Cd₃MgSeTe₃ (R3m, no. 160), neutral Se-on-Te antisite (Se_{Te}) (site 1 of 3), relative to the pure elements, supercell of 32 atoms by DFT-HSE06 (remark: doubtful: it includes the strain energy of another functional's geometry) -> defect formation energy -0.41 eV
CdAuRbS₂ (Pcca, no. 54), neutral S vacancy (V_{S}), relative to the pure elements, supercell of 40 atoms by DFT-r2SCAN -> defect formation energy 2.18 eV
Al₅Co₆Nb (Cmmm, no. 65), neutral Co vacancy (V_{Co}) (next to 7 Al, 6 Co and 1 Nb), relative to the pure elements, supercell of 36 atoms by DFT-r2SCAN (remark: doubtful: it includes the strain energy of another functional's geometry) -> defect formation energy 1.38 eV
MoW₄Ta (P2₁/m, no. 11), neutral W vacancy (V_{W}) (next to 3 Mo and 5 W), relative to the pure elements, supercell of 24 atoms by DFT-r2SCAN -> defect formation energy 4.73 eV
Mo₃NbS₂Se₆ (P3m1, no. 156), neutral Mo vacancy (V_{Mo}) (site 3 of 3), relative to the pure elements, supercell of 36 atoms by DFT-HSE06 (remark: doubtful: it includes the strain energy of another functional's geometry) -> defect formation energy 6.34 eV
Fe₄Nb₅Si₄ (I4/m, no. 87), neutral Nb-on-Si antisite (Nb_{Si}), relative to the pure elements, supercell of 26 atoms by r2SCAN+rVV10 (remark: doubtful: it includes the strain energy of another functional's geometry) -> defect formation energy 4.42 eV
SnAg₂La₅ (I4/mcm, no. 140), neutral Sn vacancy (V_{Sn}), relative to the pure elements, supercell of 32 atoms by mBEEF (remark: doubtful: it includes the strain energy of another functional's geometry) -> defect formation energy 3.04 eV
La5In3 (C2/c), neutral In vacancy (next to 2 In and 8 La), 32-atom cell, La-rich by r2SCAN+SOC (remark: doubtful: it includes the strain energy of another functional's geometry) -> defect formation energy 0.79 eV